Formula  Space group  System  Theory  Remark  Result
α-Al<sub>2</sub>O<sub>3</sub>  #167  Zn–Zn defect pair (Zn<sub>Al</sub>–Zn<sub>Al</sub>), charge 0, spin 1, about Ci symmetry, nucleus: O with 3 Al at 1.85 to 1.93 Å and 1 Zn at 2.10 Å, 2.51 Å from the atom with the most spin, mean of 2 alike  PBEsol on HSE06 geometries  HSE06, which gave the structure, may spread the hole too far  isotropic ¹⁷O HFCC -5.96 MHz; ¹⁷O dipolar hyperfine coupling T (A∥ = a<sub>iso</sub> + 2T) -5.93 MHz; ¹⁷O quadrupole coupling constant 2.30 MHz; site spin magnetisation (Voronoi-cell integration) 0.098 electrons
monoclinic HfO2  P21/c  Ir on Hf's site, charge 0, spin 1/2, about C1 symmetry, nucleus: O with 3 Hf at 2.08 to 2.13 Å, 2.67 Å from the atom with the most spin  PBEsol on HSE06 geometries  -  isotropic ¹⁷O HFCC -23.5 MHz; ¹⁷O dipolar hyperfine coupling T (A∥ = a<sub>iso</sub> + 2T) -12.5 MHz; ¹⁷O quadrupole coupling constant 0.57 MHz; site spin magnetisation (Voronoi-cell integration) 0.084 electrons
monoclinic ZrO2  P21/c  C on O's site next to Mg on Zr's site, charge +1, spin 1/2, on the O site with 3 Zr at a mean 2.09 Å, about C1 symmetry, nucleus: O with 1 C at 1.40 Å and 2 Zr at 2.12 to 2.17 Å, 1.4 Å from the atom with the most spin  r2SCAN on HSE06 geometries  this charge is never the stable one; in a test radical the isotropic part was over 25% off the all-electron value  isotropic ¹⁷O HFCC -16.9 MHz; ¹⁷O dipolar hyperfine coupling T (A∥ = a<sub>iso</sub> + 2T) -13.6 MHz
HfZrO4  Pc  Mg on Hf's site next to a vacancy of O, polar orthorhombic phase, Hf and Zr in alternate (001) planes, charge -1, spin 1/2, on the O site with 2 Hf and 1 Zr at a mean 2.11 Å, about C1 symmetry, nucleus: O with 1 Hf at 2.01 Å, 1 Zr at 2.10 Å and 1 Mg at 2.12 Å, 3.14 Å from the atom with the most spin  PBEsol on HSE06 geometries  -  isotropic ¹⁷O HFCC -20.0 MHz; ¹⁷O dipolar hyperfine coupling T (A∥ = a<sub>iso</sub> + 2T) -2.59 MHz; ¹⁷O quadrupole coupling constant 0.72 MHz; site spin magnetisation (Voronoi-cell integration) 0.038 electrons
HfSiO4  I41/amd  Sb on Hf's site, charge 0, spin 1/2, about D2d symmetry, nucleus: O with 1 Si at 1.62 Å, 1 Hf at 2.11 Å and 1 Sb at 2.31 Å, 2.31 Å from the atom with the most spin, mean of 4 alike  DD-PBE0 on HSE06 geometries  this charge is never the stable one  isotropic ¹⁷O HFCC -22.3 MHz; ¹⁷O dipolar hyperfine coupling T (A∥ = a<sub>iso</sub> + 2T) -9.07 MHz; ¹⁷O quadrupole coupling constant 3.28 MHz; site spin magnetisation (Voronoi-cell integration) 0.054 electrons